Simulation summary

compound, symmetry, theory, L*, color coordinate a*, b*, C* (CIELAB color)
Ag2AsS2, C2/m, r2SCAN meta-GGA, 54, 4, -5, 6
trigonal VMoC, P3m1, r2SCAN meta-GGA, 78, -1, -2, 3
BaPd2Bi2, P21/m, r²SCAN+rVV10, 70, 14, 10, 17
monoclinic RhGe2Te2Se2, C2/m, r²SCAN+rVV10, 73, 2, 4, 5
PtTi3N2, P63/mmc, r2SCAN meta-GGA, 79, 2, -1, 2
hexagonal Sc3CuAl3Sn2, P-62m, r2SCAN meta-GGA, 78, 2, 4, 4
cubic YTh3P4, Pm-3m, r2SCAN meta-GGA, 55, -3, -10, 10
Ti2Co6C, Fm-3m, r2SCAN meta-GGA, 84, -1, -2, 3
tetragonal MnRhGa2, P4/mmm, r2SCAN meta-GGA, 73, 5, 1, 5
tetragonal Pt6CuSn, P4/mmm, r2SCAN meta-GGA, 84, -1, 3, 4
tetragonal Zr2Cd, I4/mmm, r2SCAN meta-GGA, 79, 3, -2, 4
orthorhombic Sr2Pd4Sb3, Cmce, r2SCAN meta-GGA, 72, 5, 7, 8
tetragonal HfRh5As, P4/mmm, r2SCAN meta-GGA, 78, 1, -5, 5
monoclinic Ni8GaB2, C2/m, r2SCAN meta-GGA, 81, 0.00, 6, 6
tetragonal NbNi5Ga4, P4/mmm, r2SCAN meta-GGA, 72, 2, -2, 3
tetragonal Sc2Cu3Ag, P4mm, r2SCAN meta-GGA, 74, -5, -1, 5